crystal; space group; case; method; surface formation energy [J m⁻²]
monoclinic NaMnCl4 (010) surface; No. 13; -; r2SCAN+rVV10; 0.2
tetragonal YMn2Pd9 (111) surface; No. 123; -; r2SCAN meta-GGA; 1.6
hexagonal W5Si3N (10-12) surface; No. 193; -; r2SCAN meta-GGA; 1.8
Cu2MgIn2S5; C2221; (041) surface; r2SCAN+rVV10; 0.7
tetragonal NdCd6 (112) surface; No. 123; -; r2SCAN meta-GGA; 0.8
tetragonal Ag2CdGeTe4 (101) surface; No. 82; -; r2SCAN meta-GGA; 0.3
Zr5Al3C; P63/mcm; (11-21) surface; r2SCAN meta-GGA; 1.9
Ba5Ce4ZrO15; C2/m; (510) surface; r2SCAN meta-GGA; 0.9